Computed values

Cs4PaS12U3 [Im-3m, cubic] | r2SCAN+rVV10 | 5f orbital population per U atom (occupied states): 2.8 | band center ε_5f − E_VBM of occupied U states: -1.06 eV | 3p orbital population per S atom (occupied states): 4.5 | band center ε_3p − E_VBM of occupied S states: -1.93 eV
Ir2Mg3RuSn3 [P-62m, hexagonal] | r²SCAN | 5p orbital population per Sn atom (occupied states): 3.0 | Sn 5p-band center vs. E_F (occupied states): -3.65 eV
As2Ni6P4Sr3 [Immm, orthorhombic] | r²SCAN | 3p orbital population per P atom (occupied states): 4.1 | P 3p-band center vs. E_F (occupied states): -4.18 eV
Au2InZr2 [P4/mbm, tetragonal] | r²SCAN | 4d orbital population per Zr atom (occupied states): 3.1 | Zr 4d-band center vs. E_F (occupied states): -2.47 eV | 5d orbital population per Au atom (occupied states): 9.5 | Au 5d-band center vs. E_F (occupied states): -5.70 eV | 5s orbital population per In atom (occupied states): 1.2 | In 5s-band center vs. E_F (occupied states): -6.25 eV
MnNi3Zr2 [P63/mmc, hexagonal] | r²SCAN | 4d orbital population per Zr atom (occupied states): 3.2 | Zr 4d-band center vs. E_F (occupied states): -2.40 eV | 3d orbital population per Mn atom (occupied states): 5.7 | Mn 3d-band center vs. E_F (occupied states): -2.70 eV | 3d orbital population per Ni atom (occupied states): 8.8 | Ni 3d-band center vs. E_F (occupied states): -2.36 eV
Mn7ZnN2 [P4/mmm] | r²SCAN | 3d orbital population per Mn atom (occupied states): 5.6 | Mn 3d-band center vs. E_F (occupied states): -3.22 eV | 3d orbital population per Zn atom (occupied states): 10 | Zn 3d-band center vs. E_F (occupied states): -7.68 eV | 2p orbital population per N atom (occupied states): 4.4 | N 2p-band center vs. E_F (occupied states): -6.71 eV
Li2UGeSe4 [P2/m] | r²SCAN | 6d orbital population per U atom (occupied states): 2.4 | 5f orbital population per U atom (occupied states): 2.9 | band center ε_5f − E_VBM of occupied U states: -0.91 eV | 4s orbital population per Ge atom (occupied states): 1.9 | band center ε_4s − E_VBM of occupied Ge states: -6.68 eV | 4p orbital population per Ge atom (occupied states): 1.8
Ca2Cu5Ga5 [Pmmm] | r²SCAN | 3d orbital population per Cu atom (occupied states): 9.7 | Cu 3d-band center vs. E_F (occupied states): -3.43 eV | 4s orbital population per Ga atom (occupied states): 1.3 | Ga 4s-band center vs. E_F (occupied states): -6.82 eV | 4p orbital population per Ga atom (occupied states): 2.7 | Ga 4p-band center vs. E_F (occupied states): -3.47 eV
La2RuCuZn [P21/m] | r²SCAN | 3d orbital population per Cu atom (occupied states): 9.7 | Cu 3d-band center vs. E_F (occupied states): -3.17 eV | 3d orbital population per Zn atom (occupied states): 10 | Zn 3d-band center vs. E_F (occupied states): -7.40 eV
AsOSbSr4 [I4mm, tetragonal] | r2SCAN+rVV10 | 5s orbital population per Sb atom (occupied states): 1.8 | band center ε_5s − E_VBM of occupied Sb states: -7.96 eV | 5p orbital population per Sb atom (occupied states): 5.0 | band center ε_5p − E_VBM of occupied Sb states: -1.08 eV | 4s orbital population per As atom (occupied states): 1.8 | band center ε_4s − E_VBM of occupied As states: -9.09 eV
FeMoNbTa [F-43m, cubic] | r²SCAN | 3d orbital population per Fe atom (occupied states): 6.8 | Fe 3d-band center vs. E_F (occupied states): -2.01 eV
MnAu6In [C2/m] | r²SCAN | 3d orbital population per Mn atom (occupied states): 5.4 | Mn 3d-band center vs. E_F (occupied states): -3.56 eV | 5d orbital population per Au atom (occupied states): 9.7 | Au 5d-band center vs. E_F (occupied states): -4.70 eV | 5s orbital population per In atom (occupied states): 1.4 | In 5s-band center vs. E_F (occupied states): -6.13 eV
Cu2InSc2 [P4/mbm, tetragonal] | r²SCAN | 3d orbital population per Sc atom (occupied states): 1.9 | Sc 3d-band center vs. E_F (occupied states): -1.84 eV | 3d orbital population per Cu atom (occupied states): 9.7 | Cu 3d-band center vs. E_F (occupied states): -3.46 eV | 5s orbital population per In atom (occupied states): 1.2 | In 5s-band center vs. E_F (occupied states): -5.89 eV
Al4Au3GaLa2 [P-4m2, tetragonal] | r²SCAN | 4s orbital population per Ga atom (occupied states): 1.1 | Ga 4s-band center vs. E_F (occupied states): -6.68 eV | 4p orbital population per Ga atom (occupied states): 2.3 | Ga 4p-band center vs. E_F (occupied states): -3.21 eV | 3p orbital population per Al atom (occupied states): 2.2 | Al 3p-band center vs. E_F (occupied states): -3.06 eV
GaGe3Zr2 [Amm2, orthorhombic] | r²SCAN | 4d orbital population per Zr atom (occupied states): 3.2 | Zr 4d-band center vs. E_F (occupied states): -2.36 eV | 4s orbital population per Ga atom (occupied states): 1.1 | Ga 4s-band center vs. E_F (occupied states): -6.28 eV | 4p orbital population per Ga atom (occupied states): 2.1 | Ga 4p-band center vs. E_F (occupied states): -3.51 eV
C9H10Br3NO [P-1] | r2SCAN+rVV10 | 2p orbital population per N atom (occupied states): 3.5 | band center ε_2p − E_VBM of occupied N states: -3.75 eV | 4p orbital population per Br atom (occupied states): 5.0 | band center ε_4p − E_VBM of occupied Br states: -2.24 eV